{"formula": "CaTiO3", "sg": "Imma", "case": "S substituting for O (4-fold site), 1 in 24", "xc": "r²SCAN+D3(BJ)-ATM", "remark": "doubtful: it includes the strain energy of another functional's geometry", "ΔE_sub [eV]": 4.43}